Calculated properties

bare Cu(111) versus amorphous SiO2 with 4.1 OH per nm², initial uptake of bis(cyclopentadienyl)dimethylhafnium after the inhibitor (dimethylamino)trimethylsilane (100 Pa; a full layer wherever it stays), precursor at 10 Pa
functional: transition-state theory on optB88-vdW//r2SCAN+rVV10 (no better than guessing on published processes)
remark: r2SCAN+rVV10 missed its lab check on sticking probabilities; first steps on ideal surfaces, not a film's selectivity; one patch of a glass that a learned potential made; the limits are for a further step that takes 1 s or no time; the slab has a lower form; this approach missed its lab check on selectivity; uptake on Cu(111) may be too high; uptake on SiO2 is rough
lower bound on the uptake rate on Cu(111) relative to that on SiO₂ at 150 °C, as log10: 15.4
lower bound on the uptake rate on Cu(111) relative to that on SiO₂ at 250 °C, as log10: 12.3
upper limit of log10 of the uptake rate on Cu(111) over that on SiO₂ at 150 °C: 21.2
upper limit of log10 of the uptake rate on Cu(111) over that on SiO₂ at 250 °C: 17.1